First-principles data

| Crystal | Space group | Method | Result |
|---|---|---|---|
| BeVAsO6 | P1 | DFT (r2SCAN) | V/N 16.5 A^3/atom |
| Mn7Pd9 | I4/mmm | DFT (r2SCAN) | V/N 14.8 A^3/atom |
| Ta5Ga3C | P63/mcm | DFT (r2SCAN) | magnetization M 0.00 μB per atom |
| Sc4Hf6Pt3Si | P63/mmc | the learned potential PET-MAD, at its own relaxed structure and not DFT's | mean atomic volume of the MLFF-optimized structure 19.78 A^3/atom; formation energy from a machine learning potential at its own optimized geometries -0.687 eV/atom; machine-learned force field energy above the hull of competing phases at MLFF-optimised geometries 145 meV per atom |